Calculated properties

Q: What does HSE06 give for rhombohedral Al3BN6Sc2 (R3) (+1% biaxial strain parallel to (0001)) (remark: doubtful)?
A: The hole mass (harmonic mean over directions) is 2.576 m_e.